DFT results

| Crystal | Space group | System | Method | Remark | E_bind (> 0 attractive, < 0 repulsive) [eV] |
|---|---|---|---|---|---|
| Cu (copper) | No. 225 | interstitial O paired with Zr substituting for Cu, 108-site supercell, pair separation 4.14 Å, 1 common host neighbor, O coordinated by 6 Cu | PBEsol on rescaled r2SCAN geometries | not checked against measurements | 0.040 |